nitrogen as an impurity at the asymmetrical 52.2° (3 4̄ 0)//(2 1̄1 10) boundary (Σ = 75) in NiAl with the CsCl structure (putative ground state, 3.25 solutes/nm²) was studied in PBEsol (remark: not checked against measurements; may depend on the cell's size), where its mean energy of segregation per solute atom from its most stable position in bulk NiAl (negative if exothermic) equals -1.59 eV.